DFT results

Au2Rh2Ge2Se7S in Cm, No. 8 by r²SCAN => energy of mixing from AuRhGeS4 and AuRhGeSe4 in the Imma structure 3.865 meV/atom